Calculated properties

harmonic transition-state theory on r2SCAN+rVV10//rev-vdW-DF2 run on dissociation of adsorbed SiH2I2 into adsorbed SiH2I and I on Si/Ti-terminated C54 TiSi2(131) (a < b < c setting) (remark: the same calculation in rev-vdW-DF2 missed its lab check on barriers; an adsorbate has partly split; it probably has a faster way to split) finished: log10(kf/s⁻¹) at 200 °C = 12.1, log10(kf/s⁻¹) at 300 °C = 12.1, log10(kf/s⁻¹) at 400 °C = 12.2
harmonic transition-state theory on rev-vdW-DF2 run on elementary step SiBrCl3* + * → SiCl3* + Br* on TaSi2(10-12) with Si termination (remark: this method missed its lab check on barriers) finished: log10(kf/s⁻¹) at 200 °C = 8.4, log10(kf/s⁻¹) at 300 °C = 9.2, log10(kf/s⁻¹) at 400 °C = 9.6, 300 °C reverse rate constant per site at unit coverages, log10(k/s⁻¹) = -1.5, log10 of the reactive uptake coefficient per gas-surface collision at T = 300 °C = -3.9
harmonic transition-state theory on optB88-vdW//rev-vdW-DF2 run on dissociation of adsorbed CH3 into adsorbed CH2 and H on the Hf/N-terminated HfN(100) surface (remark: the same calculation in rev-vdW-DF2 missed its lab check on barriers; the program warned about an electronic state) finished: log10(kf/s⁻¹) at 200 °C = -2.4, log10(kf/s⁻¹) at 300 °C = 0.1, log10(kf/s⁻¹) at 400 °C = 1.9, 300 °C reverse rate constant per site at unit coverages, log10(k/s⁻¹) = 5.7
harmonic transition-state theory on rev-vdW-DF2 run on splitting of NH2NH* into co-products NH2* and NH* on the (0001) face of ruthenium (remark: this method missed its lab check on barriers) finished: log10(kf/s⁻¹) at 200 °C = 8.3, log10(kf/s⁻¹) at 300 °C = 9.3, log10(kf/s⁻¹) at 400 °C = 9.9, 300 °C reverse rate constant per site at unit coverages, log10(k/s⁻¹) = -5.8
harmonic transition-state theory on optB88-vdW//rev-vdW-DF2 run on N(CH3)2 transfer from adsorbed Al(N(CH3)2)Cl to the Al/Sc-terminated Al3Sc(111) surface leaving adsorbed AlCl (remark: the same calculation in rev-vdW-DF2 missed its lab check on barriers) finished: log10(kf/s⁻¹) at 200 °C = 6.2, log10(kf/s⁻¹) at 300 °C = 7.5, log10(kf/s⁻¹) at 400 °C = 8.3, 300 °C reverse rate constant per site at unit coverages, log10(k/s⁻¹) = 10.6
harmonic transition-state theory on RPBE//rev-vdW-DF2 run on the reaction star-C4* → CCC* + C* on Al/Co-terminated CoAl(110), star-C4: three bare carbon atoms around a fourth (remark: the program warned about an electronic state) finished: log10(kf/s⁻¹) at 200 °C = 6.2, log10(kf/s⁻¹) at 300 °C = 7.5, log10(kf/s⁻¹) at 400 °C = 8.3, 300 °C reverse rate constant per site at unit coverages, log10(k/s⁻¹) = -3.3
harmonic transition-state theory on r2SCAN+rVV10//rev-vdW-DF2 run on dissociation of adsorbed CH2CC into adsorbed CHCC and H on the Ni/Si-terminated NiSi(111) surface (remark: the same calculation in rev-vdW-DF2 missed its lab check on barriers) finished: log10(kf/s⁻¹) at 200 °C = 6.3, log10(kf/s⁻¹) at 300 °C = 7.5, log10(kf/s⁻¹) at 400 °C = 8.4, 300 °C reverse rate constant per site at unit coverages, log10(k/s⁻¹) = 2.7
harmonic transition-state theory on RPBE//rev-vdW-DF2 run on CCHCHCHC* → CHCHCHC* + C* on O-precovered Rh(111) (6.0 O/nm²), simulation cell of 1.01 nm² in the surface plane finished: log10(kf/s⁻¹) at 200 °C = -10.1, log10(kf/s⁻¹) at 300 °C = -6.1, log10(kf/s⁻¹) at 400 °C = -3.4, 300 °C reverse rate constant per site at unit coverages, log10(k/s⁻¹) = 4.8
harmonic transition-state theory on rev-vdW-DF2 run on CH3CH2C* ⟶ CH3CHC* + H* at the Si-terminated (011) facet of PtSi (lattice constants b < a < c) (remark: this method missed its lab check on barriers; the surface itself rearranges) finished: log10(kf/s⁻¹) at 200 °C = 5.9, log10(kf/s⁻¹) at 300 °C = 7.1, log10(kf/s⁻¹) at 400 °C = 7.9, 300 °C reverse rate constant per site at unit coverages, log10(k/s⁻¹) = 3.9
harmonic transition-state theory on rev-vdW-DF2 run on reaction Ir(MeCp)(cod)* + O* → Ir(cod)* + cyclo[C(CH3)(O)CHCHCHCH]* on Ir(211) precovered with 7.7 O per nm², 1.82 nm² cell, cod: 1,5-cyclooctadiene (remark: this method missed its lab check on clean surfaces' barriers; an adsorbed state may be short-lived; the path may rise further; the barrier may be too low, as DFT didn't follow the whole path; only an estimate, as no saddle converged; may be too fast, as any rise to the separated fragments isn't counted) finished: lg(kf/s⁻¹) at 200 °C, site-normalised, unit coverages = -13.0, lg(kf/s⁻¹) at 300 °C, site-normalised, unit coverages = -8.9, lg(kf/s⁻¹) at 400 °C, site-normalised, unit coverages = -6.1
harmonic transition-state theory on r2SCAN+rVV10//rev-vdW-DF2 run on reaction CH3* → CH2* + H* on Si-terminated ZrSi2(021) (axes c < a < b) (remark: the same calculation in rev-vdW-DF2 missed its lab check on barriers) finished: log10(kf/s⁻¹) at 200 °C = 2.0, log10(kf/s⁻¹) at 300 °C = 3.8, log10(kf/s⁻¹) at 400 °C = 5.2, 300 °C reverse rate constant per site at unit coverages, log10(k/s⁻¹) = 5.7
harmonic transition-state theory on rev-vdW-DF2 run on Al(CH3)3Cl* + WOCl3* → Al(CH3)2Cl* + WO(CH3)Cl3* on W(110) (remark: this method missed its lab check on barriers; a bond is so stretched that an adsorbate may be little more than its pieces; the barrier may be far too high, as the path may not begin at the reactant's lowest pose; only an estimate, as no saddle converged; further bonds break past the saddle) finished: lg(kf/s⁻¹) at 200 °C, site-normalised, unit coverages = -18.7, lg(kf/s⁻¹) at 300 °C, site-normalised, unit coverages = -12.9, lg(kf/s⁻¹) at 400 °C, site-normalised, unit coverages = -8.8
harmonic transition-state theory on optB88-vdW//rev-vdW-DF2 run on surface reaction CH(ads) + O(ads) → OH(ads) + C(ads) on Co(0001) (remark: the same calculation in rev-vdW-DF2 missed its lab check on barriers) finished: lg(kf/s⁻¹) at 200 °C, site-normalised, unit coverages = -3.8, lg(kf/s⁻¹) at 300 °C, site-normalised, unit coverages = -0.8, lg(kf/s⁻¹) at 400 °C, site-normalised, unit coverages = 1.3, 300 °C reverse rate constant per site at unit coverages, log10(k/s⁻¹) = 4.6
harmonic transition-state theory on rev-vdW-DF2 run on dissociation of adsorbed NH3 into adsorbed NH2 and H on the N/Ti-terminated TiN(100) surface (remark: this method missed its lab check on barriers) finished: log10(kf/s⁻¹) at 200 °C = 2.4, log10(kf/s⁻¹) at 300 °C = 4.1, log10(kf/s⁻¹) at 400 °C = 5.2, 300 °C reverse rate constant per site at unit coverages, log10(k/s⁻¹) = 9.4, log10 of the reactive uptake coefficient per gas-surface collision at T = 300 °C = -4.4
harmonic transition-state theory on RPBE//rev-vdW-DF2 run on Al(N(CH3)2)2* + CuCl* → Al(N(CH3)2)2Cl* + Cu* on the Al-terminated θ-CuAl2(001) surface (remark: the barrier may be too low, as DFT didn't follow the whole path) finished: lg(kf/s⁻¹) at 200 °C, site-normalised, unit coverages = 9.1, lg(kf/s⁻¹) at 300 °C, site-normalised, unit coverages = 9.9, lg(kf/s⁻¹) at 400 °C, site-normalised, unit coverages = 10.5
harmonic transition-state theory on RPBE//rev-vdW-DF2 run on O-transfer step from adsorbed CH2C(O)N to the Cu(111) surface, CH2C(O)N* → CH2CN* + O* finished: log10(kf/s⁻¹) at 200 °C = 3.8, log10(kf/s⁻¹) at 300 °C = 5.5, log10(kf/s⁻¹) at 400 °C = 6.7, 300 °C reverse rate constant per site at unit coverages, log10(k/s⁻¹) = 3.9
harmonic transition-state theory on optB88-vdW//rev-vdW-DF2 run on SiF* → F* + Si* on Si-terminated tetragonal WSi2(112) (remark: the same calculation in rev-vdW-DF2 missed its lab check on barriers; the surface itself rearranges) finished: log10(kf/s⁻¹) at 200 °C = 6.0, log10(kf/s⁻¹) at 300 °C = 7.3, log10(kf/s⁻¹) at 400 °C = 8.1, 300 °C reverse rate constant per site at unit coverages, log10(k/s⁻¹) = 1.3
harmonic transition-state theory on RPBE//rev-vdW-DF2 run on splitting of CCHCHCH(O)CC* into co-products CCHCHCHO* and C2* on the (321) face of molybdenum (remark: the barrier may be too low, as DFT didn't follow the whole path) finished: log10(kf/s⁻¹) at 200 °C = 9.1, log10(kf/s⁻¹) at 300 °C = 9.9, log10(kf/s⁻¹) at 400 °C = 10.4, 300 °C reverse rate constant per site at unit coverages, log10(k/s⁻¹) = 5.3
harmonic transition-state theory on r2SCAN+rVV10//rev-vdW-DF2 run on elementary step Al(C2H5)2I* + * → Al(C2H5)2* + I* on Al3Ti(110) with Al termination (remark: the same calculation in rev-vdW-DF2 missed its lab check on barriers) finished: log10(kf/s⁻¹) at 200 °C = 12.1, log10(kf/s⁻¹) at 300 °C = 12.1, log10(kf/s⁻¹) at 400 °C = 12.1, 300 °C reverse rate constant per site at unit coverages, log10(k/s⁻¹) = 10.1, log10 of the reactive uptake coefficient per gas-surface collision at T = 300 °C = 0.0
harmonic transition-state theory on optB88-vdW//rev-vdW-DF2 run on dissociation of adsorbed AlH2I into adsorbed AlHI and H on the Al/Ni-terminated NiAl(110) surface (remark: the same calculation in rev-vdW-DF2 missed its lab check on barriers) finished: log10(kf/s⁻¹) at 200 °C = 13.0, log10(kf/s⁻¹) at 300 °C = 13.1, log10(kf/s⁻¹) at 400 °C = 13.1, 300 °C reverse rate constant per site at unit coverages, log10(k/s⁻¹) = 11.2, log10 of the reactive uptake coefficient per gas-surface collision at T = 300 °C = 0.0
harmonic transition-state theory on optB88-vdW//rev-vdW-DF2 run on the reaction SiClF3* → SiF3* + Cl* on Si-terminated NiSi2(111) (remark: the same calculation in rev-vdW-DF2 missed its lab check on barriers) finished: log10(kf/s⁻¹) at 200 °C = 4.9, log10(kf/s⁻¹) at 300 °C = 6.2, log10(kf/s⁻¹) at 400 °C = 7.0, 300 °C reverse rate constant per site at unit coverages, log10(k/s⁻¹) = -0.9, log10 of the reactive uptake coefficient per gas-surface collision at T = 300 °C = -6.8
harmonic transition-state theory on optB88-vdW//rev-vdW-DF2 run on reaction Ru(CH3NC(CH3)NCH2)(Me-amd)* → Ru(Me-amd)* + CH3NC(CH3)NCH2* on Al-terminated RuAl(100), Me-amd: N,N'-dimethylacetamidinate (remark: the same calculation in rev-vdW-DF2 missed its lab check on barriers; the barrier may be far too high, as the path may not begin at the reactant's lowest pose) finished: log10(kf/s⁻¹) at 200 °C = 0.1, log10(kf/s⁻¹) at 300 °C = 2.5, log10(kf/s⁻¹) at 400 °C = 4.2, 300 °C reverse rate constant per site at unit coverages, log10(k/s⁻¹) = 4.7
harmonic transition-state theory on RPBE//rev-vdW-DF2 run on SiHI* -> SiH* + I* on RhSi(011) with the MnP structure, Si-terminated, in the b < a < c setting finished: log10(kf/s⁻¹) at 200 °C = 10.3, log10(kf/s⁻¹) at 300 °C = 10.7, log10(kf/s⁻¹) at 400 °C = 11.0, 300 °C reverse rate constant per site at unit coverages, log10(k/s⁻¹) = 11.1
harmonic transition-state theory on RPBE//rev-vdW-DF2 run on dissociation of adsorbed HCHO into adsorbed CH2 and O on the Al/Ir-terminated IrAl(110) surface finished: log10(kf/s⁻¹) at 200 °C = 8.0, log10(kf/s⁻¹) at 300 °C = 8.9, log10(kf/s⁻¹) at 400 °C = 9.6, 300 °C reverse rate constant per site at unit coverages, log10(k/s⁻¹) = 5.4, log10 of the reactive uptake coefficient per gas-surface collision at T = 300 °C = -4.3